Computed values

We ran DFT-PBEsol on Hg7S2Te5 [R3m] (at 1.5 GPa) and found that its volume per atom is 31 Å3/atom.
We ran DFT (r2SCAN) on Pb₂FeNbO₆ [Fm3̄m, no. 225] (remark: not the ground state) and found that its volume per atom is 13 Å3/atom.
When SrAu₂SnSe₄ [I222, no. 23] (at 2 GPa) is calculated with DFT-PBEsol (remark: doubtful: the gap is so narrow that the bands may be crossed or inverted), the calculated smallest valence-to-conduction band gap at the same k-point is 0.122 eV.
We ran rMS-RPBEl on Nb₂CoZn [P4/mmm, no. 123] and found that its electronic DOS in a window of about ±0.2 eV centered on the Fermi energy is 0.802 states/eV per atom and its mean Fermi velocity ⟨v_F⟩ is 3.194 10⁵ m/s.
When Ti₃GaC [Pm3̄m, no. 221] (+1.5% biaxial strain in the (001) plane) is calculated with vdW-DF, the electronic DOS in a window of about ±0.2 eV centered on the Fermi energy is 0.723 states/eV per atom, the energy difference ΔE with respect to the unstrained lattice is 6.728 meV/atom and the mean in-plane normal stress in the tension-positive convention is 4.642 GPa.
When HfCoCu₄ [F4̄3m, no. 216] is calculated with MACE-MPA-0 (machine-learned potential), the arithmetic mean of the Voigt and Reuss shear moduli is 62.37 GPa, the Hill Young's modulus E_H is 165.0 GPa, the single-crystal elastic constant C11 is 246.8 GPa, the single-crystal elastic constant C12 is 109.2 GPa, the single-crystal elastic constant C44 is 58.40 GPa and the ν_H is 0.323.
When gallium niobate [Pnc2, no. 30] is calculated with DFT (LDA) (remark: doubtful: it includes the strain energy of another functional's geometry), the formation energy is -2.7 eV atom⁻¹.
We ran DFT-PBEsol on TiMoGe [Pnma, no. 62] (at 7.5 GPa) and found that its volume per atom is 15 Å3/atom.